First-principles data

[r2SCAN] a-InGaZnO (In:Ga:Zn = 3:1:2), O atom (bonded to 1 In, 1 Ga and 1 Zn; 2.75 Å from the defect) at an O vacancy holding two H (charge 0; as two H on metals; the missing O was bonded to 2 In and 1 Ga; nearest metals Ga at 1.8 Å, In at 2.1 Å, In at 2.4 Å, Ga at 3.4 Å and Zn at 3.5 Å) (remark: not checked against measurements; a learned potential made the glass; with the core hole its sign may differ): initial-state contribution to the O 1s binding energy shift from the average over O atoms in the defect-free film = 0.26 eV, defect-induced initial-state shift in the O 1s binding energy of the same atom = 0.03 eV